Computed values

We ran HSE on a (010)-oriented K2PdF3Br surface (#38) (9.9 Å film) and found that its calculated minimum direct energy gap is 2.863 eV.
When the neutral In_Ga defect (site 1 of 2) in ordered In0.25Ga0.75Sb (#25) (32-atom cell, from the pure elements) is calculated with GGA-PBEsol, the energy of formation is 0.2 eV.
We ran r²SCAN on the (11-20) surface of SrAu6Ge (R-3m) (6.9 Å film) and found that its mean density of states in a window of roughly ±0.2 eV centred on E_F is 0.167 states/eV per atom.
We ran HSE03 on a (11-20)-oriented CoAuAgSn2 surface (#156) (4.3 Å film) and found that its mean density of states in a window of roughly ±0.2 eV centred on E_F is 0.267 states/eV per atom and its largest local magnetic moment (spin contribution) is 1.979 μB.
When a (001)-oriented Mn3IrSi surface (#198) (12.5 Å film) is calculated with PBEsol+DMFT, the maximum long-time d-shell magnetic moment in the paramagnetic phase is 3.725 μB and the largest instantaneous d-shell moment m_inst is 3.843 μB.
When the Cl_B defect in KB6 (#221) (1 in 24) is calculated with r²SCAN, the lattice parameter along the a axis is 4.283 Å, the mean dopant-site bond length (CN = 5) is 2.298 Å and the relative change in mean atomic volume is 5.083 %.
When the neutral V_Ag defect in AgIn2 (#225) (24-atom cell, Ag-rich) is calculated with r²SCAN, the energy of formation is 0.5 eV.
We ran HSE on Al substituting for Hg in MgCd2HgTe4 (I-42m) (1 in 4) and found that its calculated width of the largest electronic gap close to E_F is 1.533 eV and its calculated ε(lowest unoccupied) − ε(highest occupied) is 0.000 eV.
When the (110) surface of MgSc3Ni2 (P4/mmm) (6.7 Å film) is calculated with r²SCAN+rVV10, the γ_surf is 1.4 J m⁻².
When the S_Br defect (4-fold site) in CsPbBr3 (#63) (1 in 18) is calculated with HSE, the calculated width of the largest electronic gap close to E_F is 2.685 eV and the calculated ε(lowest unoccupied) − ε(highest occupied) is 0.000 eV.
When UGeO4 (#88) is calculated with LDA (VWN) (remark: doubtful), the calculated bandgap is 0.0 eV.
We ran HSEsol on a (10-10)-oriented CdZn2S2Se surface (#186) (6.8 Å film) and found that its ionisation energy is 6.5 eV.
When a (010)-oriented Ba3Pd2Ga2 surface (#71) (9.8 Å film) is calculated with HSE, the mean density of states in a window of roughly ±0.2 eV centred on E_F is 0.628 states/eV per atom.
When the Cd_Ga defect (next to 1 Ga, 1 S and 2 Te) in a sheet of ordered GaTe0.5S0.5 (1 in 16) is calculated with DFT-LDA, the vacuum work function is 5.6 eV.
When Co3AgCu3 (#107) is calculated with r²SCAN, the mean density of states in a window of roughly ±0.4 eV centred on E_F is 0.522 states/eV per atom, the spin polarization near the Fermi level is -50.47 % and the largest local magnetic moment (spin contribution) is 1.949 μB.
When a (001)-oriented Ca3TaN3 surface (#63) (12.7 Å film) is calculated with vdW-DF-cx (remark: doubtful: it includes the strain energy of another functional's geometry), the γ_surf is 1.0 J m⁻².